Simulation summary

Formula & Space group & System & Functional & Remark & Gallium-69 contact hyperfine constant [MHz] & Ga-69 dipolar hyperfine constant A$_{dip}$ (A∥ = A$_{iso}$ + 2A_dip) [MHz] \\
\hline
wurtzite GaN & P6$_{3}$mc & As-Fe pair (As$_{N}$–Fe$_{Ga}$), charge +2, spin 5/2, about Cs symmetry, nucleus: Ga with 4 N at 1.95 to 1.96 Å, 5.81 Å from the atom with the most spin & HSE06 hybrid DFT & a state with opposed spins is lower; not HSE06's ground state; the isotropic part lacks core polarization & -4.76 & 0.19 \\